Calculated properties

formula; case; theory; remark; net growth per cycle of silicon at a deposition temperature of 100 °C [atoms/nm²]; net growth per cycle of titanium at a deposition temperature of 100 °C [atoms/nm²]; net growth per cycle of silicon at a deposition temperature of 200 °C [atoms/nm²]; net growth per cycle of titanium at a deposition temperature of 200 °C [atoms/nm²]; net growth per cycle of silicon at a deposition temperature of 300 °C [atoms/nm²]; net growth per cycle of titanium at a deposition temperature of 300 °C [atoms/nm²]
TiI4/SiH3Cl thermal ALD of Ti5Si3 (TiI4 dosed first) on Si/Ti-terminated Ti5Si3(0001); doses: 10 Pa for 2 s then 100 Pa for 10 s, with 5 s purges; a mean-field microkinetic model on r²SCAN+rVV10//rev-vdW-DF2 (worse than guessing on published processes); "this model missed its lab check; some by-products' volatility is assumed; no growth of Ti5Si3; that may be false, as this functional puts deposition too far uphill"; 0.00; 0.00; 0.0083; 0.00; 0.18; 0.091